formula; symmetry; system; method; remark; E_form [eV per atom]
YScNb2O8; P2; -; DFT (PBEsol); -; -3.22
Al3InN2P2; R3m; -; DFT-LDA; -; -0.58
WTi3C4; R-3m; -; MACE-MPA-0 (machine-learned potential); -; -0.68
ZrMo2WTe8; Pm; -; r2SCAN+SOC; doubtful: it includes the strain energy of another functional's geometry; -0.32
Na3BSe3; C2/c; -; PET-OMat-S (machine-learned potential); -; -0.80
SnHf2TiO8; P3m1; -; DFT (PBE); -; -2.71
AlGaHfMoO8; Cm; -; r2SCAN meta-GGA; -; -2.74
InGaSb2; P3m1; -; DFT-LDA; -; -0.10
CsRb3Pt2Cl12; P-4m2; -; DFT (PBE); -; -1.29
ZrCuInBi; P4/nmm; -; DFT (PBE); -; -0.11
ZrTi2Ta2N5; Immm; -; SCAN; doubtful: it includes the strain energy of another functional's geometry; -1.56
Nb3SnSe2S6; -; two-dimensional (2D) nanosheet; PET-OMat-S (machine-learned potential); -; -0.75
Sn2Ge3Se2Te3; Cm; -; DFT (PBE); doubtful: it includes the strain energy of another functional's geometry; -0.19
Al2CS; R3m; -; PET-MAD-S 1.6 (machine-learned potential); -; -0.62
Rb2Cd8As5P; Pm; -; DFT (PBE); -; -0.24
Sn3SiGe4; R3; -; DFT (PBE); -; 0.18
HfSn2Se6; C2/m; two-dimensional (2D) nanosheet, 1L nanosheet; DFT (PBEsol); doubtful: it includes the strain energy of another functional's geometry; -0.65
Bi3Se4; R-3m; two-dimensional (2D) nanosheet, 1L nanosheet; DFT-LDA; -; -0.27
Pt2ZnHgSi4; P-3m1; -; SevenNet-l3i5 (machine-learned potential); -; -0.25
L21 ScAu2In; -; -; DFT (PBEsol); -; -0.66
ZrNbN2; P-6m2; -; optB88-vdW; doubtful: it includes the strain energy of another functional's geometry; -1.67
Sn5Ge3Si2; Cm; -; PW91; doubtful: it includes the strain energy of another functional's geometry; 0.09
CoNiCu; P3m1; -; PET-OMat-S (machine-learned potential); -; 0.05
Ge2SbScSe5; P3m1; two-dimensional (2D) nanosheet, 1L nanosheet; rev-vdW-DF2; -; -0.61
Ba3SrHg2Bi4; Cm; -; MACE-MPA-0 (machine-learned potential); -; -0.70
AgRh3; Pm-3m; -; DFT (PBEsol); -; 0.29
MoNi4; I4/m; -; AM05; doubtful: it includes the strain energy of another functional's geometry; -0.09
Ca2Au2Pb; P4/mbm; -; PBE+D3(BJ); doubtful: it includes the strain energy of another functional's geometry; -0.70
Sc3CoC4; Immm; -; PET-OMat-S (machine-learned potential); -; -0.51
TiPdGe; P-62m; -; DFT (PBE); -; -0.68
AgTe3; Im-3m; -; DFT (PBEsol); -; 0.00
MgCdTe2; P3m1; -; DFT-LDA; doubtful: it includes the strain energy of another functional's geometry; -0.53